{"formula": "AlCl3", "sg": "Fddd", "xc": "DFT-r2SCAN", "net magnetic moment μ [Bohr magnetons per atom]": 0.00}
{"formula": "Li2Cu8B19C22N19I10", "sg": "P1", "xc": "r2SCAN+rVV10", "net magnetic moment μ [Bohr magnetons per atom]": 0.00}
{"formula": "V6CoGa", "sg": "P-4m2", "xc": "DFT-r2SCAN", "net magnetic moment μ [Bohr magnetons per atom]": 0.01}
{"formula": "Tb11CdCoGe8Si3O40F2", "sg": "P-3m1", "xc": "DFT-r2SCAN", "remark": "4f moments left out", "net magnetic moment μ [Bohr magnetons per atom]": 0.00}
{"formula": "Ta6V3O11", "sg": "P-3m1", "xc": "r2SCAN+U", "net magnetic moment μ [Bohr magnetons per atom]": 0.00}
{"formula": "Ba4Zr3TeO12", "sg": "Im-3m", "xc": "DFT-r2SCAN", "net magnetic moment μ [Bohr magnetons per atom]": 0.00}
{"formula": "Cs2Ta3Ru2MoTe6", "sg": "Pm", "xc": "vdW-DF3-opt2", "net magnetic moment μ [Bohr magnetons per atom]": 0.00}
{"formula": "Sn2Sb", "sg": "R-3m", "xc": "r2SCAN+rVV10", "net magnetic moment μ [Bohr magnetons per atom]": 0.00}